Calculated properties

## dysprosium vanadate in I41/amd, #141
r2SCAN results
mass density: 5.80 g/cc
decomposition energy (negative if stable): -203 meV per atom

## full-Heusler YPd2Bi
r2SCAN results
mass density: 10.36 g/cc
decomposition energy (negative if stable): 107 meV per atom
E_coh per atom: 4.41 eV per atom
total density of states (TDOS) at EF: 0.27 per eV per atom

## Co2Ni3Al4 intermetallic in I4/mmm, #139
r2SCAN results
mass density: 6.35 g/cc
decomposition energy (negative if stable): 38 meV per atom
E_coh per atom: 4.73 eV per atom
total density of states (TDOS) at EF: 0.55 per eV per atom

## AcAuH2 (actinium gold hydride) in Fm-3m, #225
r2SCAN+rVV10 results
mass density: 10.97 g/cc
decomposition energy (negative if stable): 178 meV per atom
E_coh per atom: 3.61 eV per atom
total density of states (TDOS) at EF: 0.16 per eV per atom

## BaY3In4 intermetallic in P4/mmm, #123
PBE results
mass density: 6.11 g/cc
E_coh per atom: 3.44 eV per atom
total density of states (TDOS) at EF: 0.65 per eV per atom

## Pt3Au2 in P-3m1
r2SCAN results
mass density: 20.14 g/cc
E_coh per atom: 4.72 eV per atom
total density of states (TDOS) at EF: 0.969 per eV per atom

## ScIrAs (scandium iridium arsenide) in P-62m, #189
PBE results
mass density: 10.34 g/cc
decomposition energy (negative if stable): -7 meV per atom
E_coh per atom: 5.77 eV per atom
total density of states (TDOS) at EF: 0.59 per eV per atom

## Ba5Ta2O10 (barium tantalum oxide) in C2, #5
r2SCAN results
mass density: 7.20 g/cc
E_coh per atom: 6.37 eV per atom

## NaNi2As2 in C2/m
r2SCAN results
mass density: 5.91 g/cc
E_coh per atom: 3.62 eV per atom
total density of states (TDOS) at EF: 0.428 per eV per atom

## ZnS2O6F2 in R-3, #148
r2SCAN results
mass density: 2.87 g/cc
decomposition energy (negative if stable): -47 meV per atom
E_coh per atom: 4.03 eV per atom

## SmAgSe2 (samarium silver selenide) in P-421m, #113
r2SCAN+rVV10 results
mass density: 6.82 g/cc
decomposition energy (negative if stable): 12 meV per atom

## InRhV2O8 in C2/m
r2SCAN results
mass density: 4.87 g/cc
decomposition energy (negative if stable): -8 meV per atom
E_coh per atom: 5.40 eV per atom

## Hf2Si2TeS in P4mm, #99
r2SCAN+rVV10 results
mass density: 8.29 g/cc
decomposition energy (negative if stable): 40 meV per atom
E_coh per atom: 5.78 eV per atom
total density of states (TDOS) at EF: 0.10 per eV per atom

## VNi2Pd4Pt3 intermetallic in P2/m, #10
r2SCAN results
mass density: 13.91 g/cc
decomposition energy (negative if stable): 48 meV per atom
E_coh per atom: 4.93 eV per atom
total density of states (TDOS) at EF: 0.93 per eV per atom

## thallium monoselenide in Fm-3m, #225
PBE results
mass density: 8.36 g/cc
decomposition energy (negative if stable): 40 meV per atom
E_coh per atom: 2.56 eV per atom
total density of states (TDOS) at EF: 0.61 per eV per atom
experiment: TlSe (tetragonal, I4/mcm): density 8.15 g/cm³

## B19 VPt
r2SCAN+rVV10 results
mass density: 14.40 g/cc
decomposition energy (negative if stable): -118 meV per atom
E_coh per atom: 6.20 eV per atom
total density of states (TDOS) at EF: 0.47 per eV per atom